amorphous InGaZnO4 of low density (5.24 g/cm³), Ga atom (bonded to 4 O; 3.21 Å from the defect) at an O vacancy holding one H (charge -1; as H on metal; the missing O was bonded to 2 Ga and 1 Zn; nearest metals Ga at 2.0 Å, Ga at 2.2 Å, In at 2.6 Å, Zn at 2.6 Å and Ga at 3.3 Å)
functional: HSE06 on r²SCAN geometries
remark: such values missed their lab check; a learned potential made the glass; it may ionize in a larger cell; metals trap two of the electrons, and in HSE06 such forms are almost never as stable as charge +1
⁷¹Ga C_Q: 22.0 MHz

amorphous In-Ga-Zn oxide (In:Ga:Zn = 1:3:2), Ga atom (bonded to 4 O; 3.21 Å from the defect) at interstitial H (charge -1; as H on metal; nearest metals Zn at 1.8 Å, In at 1.9 Å, Ga at 2.7 Å, In at 3.2 Å and Ga at 3.2 Å)
functional: r2SCAN
remark: such values missed their lab check; a learned potential made the glass; usually not the lowest form at this charge
⁷¹Ga C_Q: -16.2 MHz
electric field gradient asymmetry parameter: 0.25